Computed values

Formula; Theory; Remark; Result
amorphous Si56Al24B20 oxynitride with 49% N; r2SCAN with HSE06's shift; a learned potential made the glass; "calculated Tauc band gap 5.127 eV; n at 633 nm 1.754"
glassy Al–Nb–O (31.1 at.% Al, 6.4 at.% Nb and 62.5 at.% O); r2SCAN with HSE06's shift; a learned potential made the glass; "calculated Tauc band gap 4.732 eV; n at 633 nm 1.819"
glassy Hf–Ta–O (21.5 at.% Hf, 10.1 at.% Ta and 68.4 at.% O); r2SCAN with HSE06's shift; a learned potential made the glass; "calculated Tauc band gap 4.878 eV; n at 633 nm 2.117"
glassy Bi–Nb–Te–O (5.3 at.% Bi, 5 at.% Nb, 23 at.% Te and 66.6 at.% O); r2SCAN with HSE06's shift; a learned potential made the glass; "calculated Tauc band gap 3.489 eV; n at 633 nm 2.242"
amorphous Hf55Al25Si13Ti7 oxide; r2SCAN with HSE06's shift; a learned potential made the glass; "calculated Tauc band gap 4.445 eV; n at 633 nm 1.949"
amorphous Si55B36Al9 oxide; r2SCAN with HSE06's shift; a learned potential made the glass; "calculated Tauc band gap 7.670 eV; n at 633 nm 1.483"
glassy Ta–Zr–Hf–O (21.2 at.% Ta, 5.1 at.% Zr, 3.6 at.% Hf and 70.2 at.% O); r2SCAN with HSE06's shift; a learned potential made the glass; "calculated Tauc band gap 4.749 eV; n at 633 nm 2.132"
amorphous Sb40Si22Se38; r2SCAN with HSE06's shift; "a learned potential made the glass; this method failed a lab check: Tauc gap, between like materials"; calculated Tauc band gap 0.766 eV